Q: What does r²SCAN+U give for Fe9(OH)27·5H2O (space group P1)?
A: The heat of formation is -1.23 eV atom⁻¹.